Computed values

Q: What does PBEsol give for S diffusion along the coincidence interface of Mo(001) with TiN(001) (matched at 8:9 surface cells, rotated by 45°, TiN strained by -0.7% and -0.7%) (remark: the same calculation in r2SCAN missed its lab check; an idealized interface)?
A: The migration barrier of the S_Mo–V_Mo complex in the [010] direction is 2.04 eV, the migration barrier of the S_Mo–V_Mo complex in the [-100] direction is 2.04 eV, the S interstitial(cy) migration barrier along [010] is 1.46 eV and the S interstitial(cy) migration barrier along [-100] is 1.46 eV.